Calculated properties

[LDA] CuN3C3H4Cl (space group P-1), neutral C self-interstitial, 24-atom simulation cell: net spin magnetisation per cell = 2 μ_B
[MS2] Al12 Ni1 Ru1 (space group Amm2), neutral interstitial H atom, 28-atom simulation cell: electronic density of states near the Fermi level (within about 0.4 eV) = 0.392 states/eV per atom
[GGA-PBEsol] La3 Pt1 Si3 (space group P-1), neutral vacancy on the Si sublattice (next to 2 Si), 28-atom simulation cell: electronic density of states near the Fermi level (within about 0.4 eV) = 0.799 states/eV per atom
[GAM] Cu1 Ga5 Ti4 (space group P4/m), (101) surface, 13.1 Å thin film: electronic density of states near the Fermi level (within about 0.2 eV) = 0.822 states/eV per atom